First-principles data

formula & case & method & remark & result \\
\hline
64° asymmetric boundary in hcp ruthenium where an (8 -9 1 12) plane meets an (3 2 -5 -18) plane & - & r2SCAN + Landauer transport & this method missed its lab check; a form of nearly equal energy has another resistance & specific resistance 0.692 fΩ m²; mean electron reflection probability (incident from the (8 -9 1 12) grain) 53.5 %; mean electron reflection probability (incident from the (3 2 -5 -18) grain) 55.4 %; Landauer conductance per area 0.7867 ×10¹⁵ S/m² \\
CSL Σ=3 asymmetric tilt boundary in fcc Ir, with (552) of one grain facing (112) of the other and a common [1-10] tilt axis & - & PBEsol + SOC + Landauer transport & the same calculation in r2SCAN missed its lab check & specific resistance 0.270 fΩ m²; mean electron reflection probability (incident from the (552) grain) 33.7 %; mean electron reflection probability (incident from the (112) grain) 34.2 %; Landauer conductance per area 1.254 ×10¹⁵ S/m² \\
Σ37 (610)[001] symmetric tilt grain boundary in CsCl-type IrAl & - & PBEsol + Landauer transport & the same calculation in r2SCAN missed its lab check on pure metals' clean boundaries & specific resistance 4.49 fΩ m²; mean electron reflection probability 60.4 %; Landauer conductance per area 0.1346 ×10¹⁵ S/m² \\
Σ35 (513)[11-2] symmetric tilt grain boundary in bcc W & - & LAK + Landauer transport & the same calculation in r2SCAN missed its lab check & specific resistance 1.54 fΩ m²; mean electron reflection probability 53.0 %; Landauer conductance per area 0.3436 ×10¹⁵ S/m² \\
the Σ35 (513)[11-2] symmetric tilt grain boundary in fcc Al & - & LAK + Landauer transport & the same calculation in r2SCAN missed its lab check & specific resistance 0.353 fΩ m²; mean electron reflection probability 32.6 %; Landauer conductance per area 0.9252 ×10¹⁵ S/m² \\
the Σ19 (331)[1-10] symmetric tilt grain boundary in CsCl-type RuAl & - & PBEsol + Landauer transport & the same calculation in r2SCAN missed its lab check on pure metals' clean boundaries & specific resistance 1.02 fΩ m²; mean electron reflection probability 58.4 %; Landauer conductance per area 0.5707 ×10¹⁵ S/m² \\
bcc Mo(110) / 3 atomic planes of O-terminated monoclinic MoO2(010) / bcc Mo(110) junction & stacking sequence from the bottom, 12:3:12 surface-cell match, coherency strain at most 2.8%, relative azimuthal rotation of close-packed rows between neighbours 12° then 12° & r2SCAN + Landauer transport & this method missed its lab check on sharp joins of pure metals; an idealized interface; a layer is distorted or partly rebuilt; a lower structure may exist & specific resistance 1.18 fΩ m²; mean electron reflection probability 58.1 %; Landauer conductance per area 0.4910 ×10¹⁵ S/m² \\
7 atomic planes of B1 TiN(111), Ti-terminated, between CsCl-type IrAl(110) electrodes & stacking sequence from the bottom, 6:10:6 surface-cell match, coherency strain at most 1.3%, relative azimuthal rotation of close-packed rows between neighbours 19° then 19° & LAK + Landauer transport & the same calculation in r2SCAN missed its lab check on sharp joins of pure metals; an idealized interface & specific resistance 11.8 fΩ m²; mean electron reflection probability 76.4 %; Landauer conductance per area 0.06477 ×10¹⁵ S/m² \\
CsCl-type NiAl(110)–C–CsCl-type NiAl(110) junction with 3.4 C atoms per nm² & written bottom/top, parallel close-packed rows & r2SCAN + Landauer transport & this method missed its lab check on sharp joins of pure metals; an idealized interface & specific resistance 0.331 fΩ m²; mean electron reflection probability 25.3 %; Landauer conductance per area 0.7664 ×10¹⁵ S/m² \\
asymmetric 40.5° grain boundary (5 -14 3)/(-5 -13 6) (Σ23) in fcc Rh & - & PBEsol + Landauer transport & the same calculation in r2SCAN missed its lab check & specific resistance 0.431 fΩ m²; mean electron reflection probability (incident from the (5 -14 3) grain) 50.5 %; mean electron reflection probability (incident from the (-5 -13 6) grain) 49.9 %; Landauer conductance per area 1.164 ×10¹⁵ S/m² \\
(-3 0 1)/(-5 -1 8) asymmetric GB (θ = 50°) of WSi$_2$ (C11b) & - & PBEsol + SOC + Landauer transport & the same calculation in r2SCAN missed its lab check on pure metals' clean boundaries; a lower structure may exist; sensitive to the cell, as the crystal has few channels & specific resistance 40.9 fΩ m²; mean electron reflection probability (incident from the (-3 0 1) grain) 84.6 %; mean electron reflection probability (incident from the (-5 -1 8) grain) 86.8 %; Landauer conductance per area 0.02097 ×10¹⁵ S/m² \\
(11-24)[1-100] symmetric tilt grain boundary in AlB2-type TiB2 & - & PBEsol + Landauer transport & the same calculation in r2SCAN missed its lab check on pure metals' clean boundaries; a lower structure may exist & specific resistance 5.55 fΩ m²; mean electron reflection probability 62.9 %; Landauer conductance per area 0.1135 ×10¹⁵ S/m² \\